When TiAu2Zn6 (C2/m, #12) is calculated with r²SCAN, the average Bader volume of Ti is 10.7 Å³, the average Bader volume of Au is 22.1 Å³ and the average Bader volume of Zn is 14.1 Å³.
We ran r²SCAN on Ta3CoB7 (Cmcm, #63) and found that its average Bader volume of Ta is 11.7 Å³, its average Bader volume of Co is 8.7 Å³ and its average Bader volume of B is 7.8 Å³.
We ran r²SCAN on La2GeSi (C2/m) and found that its average Bader volume of La is 25.3 Å³, its average Bader volume of Ge is 28.2 Å³ and its average Bader volume of Si is 26.7 Å³.
When V4W3Al (Pmmm, #47) is calculated with r²SCAN, the average Bader volume of V is 10.8 Å³, the average Bader volume of W is 19.7 Å³ and the average Bader volume of Al is 12.8 Å³.
When In4Br7 (C2/c, #15) is calculated with r2SCAN+rVV10, the average Bader volume of In is 26.9 Å³ and the average Bader volume of Br is 37.9 Å³.
When BaSbO2Cl (Cmcm, #63) is calculated with r²SCAN, the average Bader volume of Ba is 24.7 Å³, the average Bader volume of Sb is 20.3 Å³, the average Bader volume of O is 14.7 Å³ and the average Bader volume of Cl is 30.8 Å³.
When BiAl(PO4)2 (C2/m, #12) is calculated with r²SCAN, the average Bader volume of Bi is 17.5 Å³, the average Bader volume of Al is 3.2 Å³, the average Bader volume of P is 2.8 Å³ and the average Bader volume of O is 14.3 Å³.
We ran r²SCAN on Ba5La (P2/m, #10) and found that its average Bader volume of Ba is 55.5 Å³ and its average Bader volume of La is 81.9 Å³.
When CaCrP4O12 (C2/c, #15) is calculated with r2SCAN+U, the average Bader volume of Ca is 11.9 Å³, the average Bader volume of Cr is 10.3 Å³, the average Bader volume of P is 2.9 Å³ and the average Bader volume of O is 16.6 Å³.
We ran r2SCAN+rVV10 on C16H12N2S2 (P21/m) and found that its average Bader volume of C is 10.0 Å³, its average Bader volume of H is 6.1 Å³, its average Bader volume of N is 13.6 Å³ and its average Bader volume of S is 24.2 Å³.
We ran r2SCAN+U+rVV10 on Rb3Cu2Br2Cl5 (I4/mmm, #139) and found that its average Bader volume of Rb is 26.2 Å³, its average Bader volume of Cu is 10.8 Å³, its average Bader volume of Br is 40.6 Å³ and its average Bader volume of Cl is 25.8 Å³.
When SiO2 (I4/mcm) is calculated with r²SCAN, the average Bader volume of Si is 2.7 Å³ and the average Bader volume of O is 18.6 Å³.
We ran r2SCAN+rVV10 on GeSb3Se6 (R3, #146) and found that its average Bader volume of Ge is 18.9 Å³, its average Bader volume of Sb is 24.6 Å³ and its average Bader volume of Se is 34.4 Å³.
We ran r²SCAN on TaPd4Pt (C2/m) and found that its average Bader volume of Ta is 12.8 Å³, its average Bader volume of Pd is 15.2 Å³ and its average Bader volume of Pt is 17.4 Å³.
We ran r²SCAN on Ti6ZnSn (P-6m2, #187) and found that its average Bader volume of Ti is 14.7 Å³, its average Bader volume of Zn is 20.8 Å³ and its average Bader volume of Sn is 28.1 Å³.
We ran r²SCAN on CaPt2As2 (P4/nmm, #129) and found that its average Bader volume of Ca is 13.8 Å³, its average Bader volume of Pt is 22.8 Å³ and its average Bader volume of As is 18.4 Å³.
We ran r²SCAN on Ag2CdGaF8 (P2/m, #10) and found that its average Bader volume of Ag is 17.1 Å³, its average Bader volume of Cd is 15.5 Å³, its average Bader volume of Ga is 6.6 Å³ and its average Bader volume of F is 14.4 Å³.
We ran r²SCAN on Y2Au3Zn6 (P-62m, #189) and found that its average Bader volume of Y is 16.0 Å³, its average Bader volume of Au is 26.8 Å³ and its average Bader volume of Zn is 15.6 Å³.
We ran r2SCAN+U+rVV10 on CsSrVI6 (C2, #5) and found that its average Bader volume of Cs is 41.1 Å³, its average Bader volume of Sr is 20.6 Å³, its average Bader volume of V is 11.8 Å³ and its average Bader volume of I is 54.2 Å³.
When Cu2MnAlTe4 (I-42m, #121) is calculated with r2SCAN+rVV10, the average Bader volume of Cu is 16.7 Å³, the average Bader volume of Mn is 16.6 Å³, the average Bader volume of Al is 8.7 Å³ and the average Bader volume of Te is 39.8 Å³.
When Sc5ZrIn2 (Pbam, #55) is calculated with r²SCAN, the average Bader volume of Sc is 15.8 Å³, the average Bader volume of Zr is 29.2 Å³ and the average Bader volume of In is 38.0 Å³.
We ran r²SCAN on Y4Pd2Ag (R-3m, #166) and found that its average Bader volume of Y is 18.2 Å³, its average Bader volume of Pd is 36.2 Å³ and its average Bader volume of Ag is 27.2 Å³.
We ran r²SCAN on YNi3Si3 (I4/mmm) and found that its average Bader volume of Y is 14.3 Å³, its average Bader volume of Ni is 13.4 Å³ and its average Bader volume of Si is 13.5 Å³.
When CaCu6Ga6 (Immm) is calculated with r²SCAN, the average Bader volume of Ca is 12.7 Å³, the average Bader volume of Cu is 13.3 Å³ and the average Bader volume of Ga is 15.7 Å³.